Computed values

## KBaNiUO₆ (space group P4/nmm)
r2SCAN+U results
ρ_calc: 6.87 g/cm3
ΔE vs. competing phases: 65 meV per atom

## Ca₄SnGe (space group P2₁/m)
DFT (r2SCAN) results
heat of formation: -0.74 eV/atom